Relaxed structures from a DFT study of O on N's site next to Si on B's site in BN (F-43m)

They can include metastable forms, forms that only their symmetry keeps from distorting, and reference structures, such as a clean host or a free molecule. Many lattices were held, and may come from another functional. Learned potentials proposed many of the starting structures, and made any amorphous part.

A supercell with the defect (107 B, 107 N, 1 O and 1 Si atoms, charge +1, net moment 1 μB), relaxed in HSE06:
216
Lattice="0 10.8294 0 -10.8294 0 0 0 0 10.8294" pbc="T T T"
B -7.211 0.011 0.007
B -3.617 0.008 0.003
B -0.008 0.013 0.008
B -9.02 1.796 0.004
B -5.405 1.801 0.002
B -1.811 1.802 0.002
B -7.191 3.575 0.005
B -3.605 3.61 0
B -0.002 3.581 0.002
B -8.968 5.271 0.043
B -5.405 5.408 0.005
B -7.183 7.216 0.035
B -3.61 7.221 0.003
B -5.407 9.027 0.006
B -9.022 9.078 0.05
B -1.84 9.059 0.009
B -0.086 7.432 0.086
N -9.927 0.905 0.908
N -6.31 0.904 0.907
N -2.712 0.906 0.905
N -8.114 2.694 0.908
N -4.507 2.709 0.904
N -0.904 2.701 0.903
N -9.919 4.477 0.915
N -6.311 4.505 0.904
N -2.696 4.518 0.897
N -8.14 6.304 0.884
N -4.508 6.316 0.903
N -0.877 6.342 0.877
N -6.305 8.119 0.92
N -2.713 8.129 0.905
N -9.926 8.177 0.943
N -4.513 9.928 0.907
N -0.911 9.943 0.911
N -8.116 9.952 0.924
B -9.022 0.016 1.822
B -5.412 0.001 1.81
B -1.812 0.009 1.811
B -7.212 1.8 1.812
B -3.609 1.808 1.807
B -0.002 1.802 1.811
B -9.018 3.585 1.821
B -5.407 3.607 1.809
B -1.802 3.612 1.802
B -10.819 5.421 1.796
B -7.214 5.401 1.81
B -3.603 5.415 1.803
B -9.032 7.225 1.812
B -5.406 7.218 1.814
B -1.805 7.23 1.805
B -7.215 9.029 1.817
B -3.613 9.028 1.811
B -0.009 9.059 1.839
N -8.118 0.906 2.716
N -4.511 0.903 2.709
N -0.906 0.906 2.711
N -9.926 2.7 2.713
N -6.313 2.706 2.709
N -2.706 2.711 2.706
N -8.12 4.506 2.708
N -4.507 4.513 2.706
N -0.897 4.518 2.696
N -9.926 6.319 2.703
N -6.319 6.314 2.705
N -2.702 6.32 2.702
N -8.122 8.121 2.706
N -4.511 8.121 2.712
N -0.905 8.129 2.712
N -9.928 9.944 2.724
N -6.315 9.927 2.713
N -2.711 9.929 2.71
B -7.216 0 3.614
B -3.612 0.002 3.612
B -0.003 0.008 3.617
B -9.023 1.803 3.614
B -5.412 1.804 3.611
B -1.808 1.808 3.609
B -7.214 3.605 3.611
B -3.608 3.61 3.608
B 0 3.61 3.605
B -9.023 5.412 3.608
B -5.411 5.411 3.608
B -1.803 5.415 3.603
B -7.219 7.217 3.61
B -3.609 7.22 3.608
B -0.003 7.221 3.609
B -9.026 9.028 3.614
B -5.414 9.024 3.613
B -1.812 9.028 3.613
N -9.928 0.904 4.512
N -6.315 0.901 4.513
N -2.709 0.903 4.511
N -8.119 2.704 4.511
N -4.511 2.707 4.511
N -0.904 2.709 4.507
N -9.927 4.51 4.508
N -6.314 4.51 4.511
N -2.706 4.513 4.507
N -8.123 6.315 4.511
N -4.51 6.315 4.51
N -0.903 6.316 4.508
N -9.929 8.121 4.512
N -6.318 8.119 4.513
N -2.712 8.121 4.511
N -8.121 9.925 4.513
N -4.514 9.926 4.513
N -0.907 9.928 4.513
B -9.025 0.005 5.407
B -1.81 0.001 5.412
B -7.216 1.801 5.412
B -3.611 1.804 5.412
B -0.003 1.801 5.405
B -9.024 3.599 5.404
B -5.412 3.607 5.412
B -1.809 3.607 5.407
B -7.216 5.41 5.408
B -3.609 5.411 5.411
B -0.005 5.408 5.405
B -9.026 7.217 5.409
B -5.411 7.217 5.411
B -1.815 7.218 5.405
B -7.217 9.024 5.412
B -3.613 9.024 5.413
B -0.006 9.027 5.407
B -5.414 10.828 5.414
N -8.12 0.897 6.314
N -4.514 0.901 6.315
N -0.907 0.904 6.31
N -9.927 2.692 6.303
N -6.315 2.703 6.314
N -2.71 2.706 6.312
N -8.12 4.499 6.306
N -4.511 4.51 6.314
N -0.904 4.505 6.311
N -9.931 6.312 6.313
N -6.313 6.314 6.313
N -2.705 6.314 6.319
N -8.127 8.119 6.319
N -4.513 8.119 6.318
N -0.92 8.119 6.305
N -9.931 9.937 6.305
N -6.318 9.923 6.317
N -2.713 9.927 6.315
B -7.215 0 7.215
B -3.614 0 7.216
B -0.008 0.011 7.211
B -9.023 1.794 7.211
B -5.413 1.801 7.216
B -1.812 1.8 7.212
B -7.214 3.598 7.214
B -3.612 3.605 7.214
B -0.005 3.575 7.191
B -9.028 5.378 7.189
B -5.408 5.41 7.216
B -1.81 5.401 7.214
B -7.206 7.216 7.206
B -3.61 7.217 7.219
B -0.035 7.216 7.182
B -5.412 9.024 7.217
B -1.817 9.029 7.215
B -9.027 9.052 7.189
N -9.928 0.9 8.118
N -6.314 0.897 8.12
N -2.717 0.906 8.118
N -8.115 2.691 8.115
N -4.511 2.704 8.119
N -0.908 2.694 8.114
N -9.93 4.457 8.085
N -6.306 4.499 8.12
N -2.709 4.506 8.12
N -8.096 6.266 8.096
N -4.511 6.315 8.122
N -0.884 6.304 8.139
N -6.32 8.119 8.127
N -2.706 8.121 8.122
N -10.015 8.188 8.056
N -8.125 9.924 8.124
N -4.514 9.925 8.121
N -0.924 9.952 8.115
B -9.025 0.007 9.025
B -5.407 0.005 9.025
B -1.822 0.016 9.022
B -7.211 1.794 9.022
B -3.615 1.803 9.022
B -0.004 1.796 9.02
B -9.014 3.569 9.014
B -5.404 3.599 9.024
B -1.822 3.585 9.018
B -0.043 5.271 8.968
B -7.189 5.378 9.028
B -3.608 5.412 9.023
B -5.409 7.217 9.026
B -1.812 7.225 9.032
B -3.614 9.028 9.025
B -7.19 9.052 9.027
B -0.05 9.078 9.022
Si -9.127 7.228 9.127
N -8.118 0.9 9.928
N -4.512 0.904 9.927
N -0.908 0.905 9.927
N -9.925 2.693 9.924
N -6.303 2.692 9.927
N -2.713 2.7 9.925
N -8.085 4.457 9.93
N -4.508 4.51 9.927
N -0.915 4.477 9.919
O -9.878 5.948 9.878
N -6.314 6.312 9.931
N -2.703 6.319 9.925
N -4.512 8.121 9.928
N -0.944 8.177 9.926
N -9.931 9.939 9.93
N -6.306 9.937 9.931
N -2.724 9.944 9.928
N -8.056 8.188 10.014
B -1.796 5.421 10.819
